First-principles data

[binary-encounter-Bethe (BEB) theory on Hartree-Fock orbitals with an ωB97M-V threshold] gaseous P(OH)3, name: trihydroxyphosphine (remark: not checked against measurements): maximum total EI cross section = 7.89 Å², position of the maximum in the electron ionisation cross-section = 90 eV
[binary-encounter-Bethe (BEB) theory on Hartree-Fock orbitals with an ωB97M-V threshold] gaseous PH(NMe2), name: (dimethylamido)hydridophosphorus (remark: not checked against measurements): maximum total EI cross section = 11.7 Å², position of the maximum in the electron ionisation cross-section = 70 eV
[binary-encounter-Bethe (BEB) theory on Hartree-Fock orbitals with an ωB97M-V threshold] gaseous MoCp2H2, name: bis(cyclopentadienyl)dihydridomolybdenum (remark: not checked against measurements; Hartree-Fock's electronic state may differ from DFT's): maximum total EI cross section = 28.5 Å², position of the maximum in the electron ionisation cross-section = 71 eV
[binary-encounter-Bethe (BEB) theory on Hartree-Fock orbitals with an ωB97M-V threshold] gaseous PHCl, name: chlorohydridophosphorus (remark: not checked against measurements): maximum total EI cross section = 7.13 Å², position of the maximum in the electron ionisation cross-section = 64 eV
[binary-encounter-Bethe (BEB) theory on Hartree-Fock orbitals with an ωB97M-V threshold] gaseous TaCl4(StBu), name: (tert-butanethiolato)tetrachlorotantalum (remark: not checked against measurements; Hartree-Fock's electronic state may differ from DFT's): maximum total EI cross section = 28.9 Å², position of the maximum in the electron ionisation cross-section = 73 eV
[binary-encounter-Bethe (BEB) theory on Hartree-Fock orbitals with an ωB97M-V threshold] gaseous CHF2Br, name: bromodifluoromethane (remark: not checked against measurements): maximum total EI cross section = 7.41 Å², position of the maximum in the electron ionisation cross-section = 86 eV
[binary-encounter-Bethe (BEB) theory on Hartree-Fock orbitals with an ωB97M-V threshold] gaseous GeH2(iPr), name: dihydrido(isopropyl)germanium (remark: not checked against measurements): maximum total EI cross section = 12.5 Å², position of the maximum in the electron ionisation cross-section = 67 eV
[binary-encounter-Bethe (BEB) theory on Hartree-Fock orbitals with an ωB97M-V threshold] gaseous SiF4(NMe3), name: tetrafluoro(trimethylamine)silicon (remark: not checked against measurements): maximum total EI cross section = 15.0 Å², position of the maximum in the electron ionisation cross-section = 98 eV
[binary-encounter-Bethe (BEB) theory on Hartree-Fock orbitals with an ωB97M-V threshold] gaseous AlHFCl, name: chlorofluorohydridoaluminium (remark: not checked against measurements): maximum total EI cross section = 6.73 Å², position of the maximum in the electron ionisation cross-section = 76 eV
[binary-encounter-Bethe (BEB) theory on Hartree-Fock orbitals with an ωB97M-V threshold] gaseous Mg(thd)2, name: bis(2,2,6,6-tetramethyl-3,5-heptanedionato)magnesium (remark: not checked against measurements): maximum total EI cross section = 59.4 Å², position of the maximum in the electron ionisation cross-section = 79 eV
[binary-encounter-Bethe (BEB) theory on Hartree-Fock orbitals with an ωB97M-V threshold] gaseous Fe(O2CH), name: (formato)iron (remark: not checked against measurements; Hartree-Fock's electronic state may differ from DFT's; a ground state's spin is unsure): maximum total EI cross section = 7.54 Å², position of the maximum in the electron ionisation cross-section = 92 eV
[binary-encounter-Bethe (BEB) theory on Hartree-Fock orbitals with an ωB97M-V threshold] gaseous Pt(PF3), name: (trifluorophosphine)platinum (remark: not checked against measurements; its ionization threshold is unsure; Hartree-Fock's electronic state may differ from DFT's): maximum total EI cross section = 11.6 Å², position of the maximum in the electron ionisation cross-section = 91 eV
[binary-encounter-Bethe (BEB) theory on Hartree-Fock orbitals with an ωB97M-V threshold] gaseous TiCp(OH)3, name: (cyclopentadienyl)trihydroxotitanium (remark: not checked against measurements; Hartree-Fock's electronic state may differ from DFT's): maximum total EI cross section = 18.4 Å², position of the maximum in the electron ionisation cross-section = 84 eV
[binary-encounter-Bethe (BEB) theory on Hartree-Fock orbitals with an ωB97M-V threshold] gaseous Ge(vinyl)4, name: tetravinylgermane (remark: not checked against measurements): maximum total EI cross section = 22.7 Å², position of the maximum in the electron ionisation cross-section = 70 eV
[binary-encounter-Bethe (BEB) theory on Hartree-Fock orbitals with an ωB97M-V threshold] gaseous TiF4(OH2), name: aquatetrafluorotitanium (remark: not checked against measurements; Hartree-Fock's electronic state may differ from DFT's): maximum total EI cross section = 8.45 Å², position of the maximum in the electron ionisation cross-section = 121 eV
[binary-encounter-Bethe (BEB) theory on Hartree-Fock orbitals with an ωB97M-V threshold] gaseous Ni(OMe)2, name: dimethoxonickel (remark: not checked against measurements; its ionization threshold is unsure; Hartree-Fock's electronic state may differ from DFT's): maximum total EI cross section = 11.3 Å², position of the maximum in the electron ionisation cross-section = 92 eV
[binary-encounter-Bethe (BEB) theory on Hartree-Fock orbitals with an ωB97M-V threshold] gaseous GaCl2(OSiMe3), name: dichloro(trimethylsiloxo)gallium (remark: not checked against measurements): maximum total EI cross section = 21.1 Å², position of the maximum in the electron ionisation cross-section = 76 eV
[binary-encounter-Bethe (BEB) theory on Hartree-Fock orbitals with an ωB97M-V threshold] gaseous SbFBr2, name: dibromofluoroantimony (remark: not checked against measurements): maximum total EI cross section = 12.1 Å², position of the maximum in the electron ionisation cross-section = 67 eV
[binary-encounter-Bethe (BEB) theory on Hartree-Fock orbitals with an ωB97M-V threshold] gaseous SbFCl2, name: dichlorofluoroantimony (remark: not checked against measurements): maximum total EI cross section = 10.4 Å², position of the maximum in the electron ionisation cross-section = 74 eV
[binary-encounter-Bethe (BEB) theory on Hartree-Fock orbitals with an ωB97M-V threshold] gaseous CMe4, name: neopentane: maximum total EI cross section = 14.1 Å²
[binary-encounter-Bethe (BEB) theory on Hartree-Fock orbitals with an ωB97M-V threshold] gaseous In(acac), name: (acetylacetonato)indium (remark: not checked against measurements): maximum total EI cross section = 17.6 Å², position of the maximum in the electron ionisation cross-section = 82 eV
[binary-encounter-Bethe (BEB) theory on Hartree-Fock orbitals with an ωB97M-V threshold] gaseous GaOF, name: fluorooxogallium (remark: not checked against measurements): maximum total EI cross section = 5.48 Å², position of the maximum in the electron ionisation cross-section = 98 eV
[binary-encounter-Bethe (BEB) theory on Hartree-Fock orbitals with an ωB97M-V threshold] gaseous Ti(NEt2)2, name: bis(diethylamido)titanium (remark: not checked against measurements; Hartree-Fock's electronic state may differ from DFT's): maximum total EI cross section = 30.1 Å², position of the maximum in the electron ionisation cross-section = 75 eV
[binary-encounter-Bethe (BEB) theory on Hartree-Fock orbitals with an ωB97M-V threshold] gaseous RuBr2, name: ruthenium dibromide (remark: not checked against measurements; Hartree-Fock's electronic state may differ from DFT's): maximum total EI cross section = 12.4 Å², position of the maximum in the electron ionisation cross-section = 64 eV